r2SCAN predicts that Ti2TaV2B6 (Cmmm) has an enthalpy of formation of -0.92 eV atom⁻¹. r2SCAN gives RhPd4Pt4 (I4/mmm) an enthalpy of formation of -0.01 eV atom⁻¹. r2SCAN predicts that FrAgF4 (Immm) has an enthalpy of formation of -1.89 eV atom⁻¹. r2SCAN+U gives Li2Mn2(SO4)3 (C2/c) an enthalpy of formation of -1.94 eV atom⁻¹. r2SCAN predicts that La4N2S (C2/m) has an enthalpy of formation of -1.51 eV atom⁻¹. r2SCAN+rVV10 gives C16H24Br2O8 (P-1) an enthalpy of formation of -0.40 eV atom⁻¹. r2SCAN+U gives Na2Co(HPO3)2 (P212121) an enthalpy of formation of -1.91 eV atom⁻¹. r2SCAN+rVV10 predicts that C20H10F8O4 (P-1) has an enthalpy of formation of -0.54 eV atom⁻¹. r2SCAN+rVV10 predicts that La4SiTe3 (I4/mmm) has an enthalpy of formation of -1.62 eV atom⁻¹. r2SCAN+rVV10 gives Fr2RbYCl6 (Fm-3m) an enthalpy of formation of -2.50 eV atom⁻¹. r2SCAN+rVV10 gives Y2NiTe (R3m) an enthalpy of formation of -0.89 eV atom⁻¹. r2SCAN+U gives NaYCo2F8 (Cmmm) an enthalpy of formation of -3.12 eV atom⁻¹. r2SCAN gives ScNi4Cu2 (I4/mmm) an enthalpy of formation of -0.13 eV atom⁻¹. r2SCAN gives LaMgPd2Al (P4/nmm) an enthalpy of formation of -0.78 eV atom⁻¹. r2SCAN+rVV10 gives La2NICl2 (C2/m) an enthalpy of formation of -2.33 eV atom⁻¹. r2SCAN+rVV10 predicts that InIr2Te3 (P-3m1) has an enthalpy of formation of -0.23 eV atom⁻¹.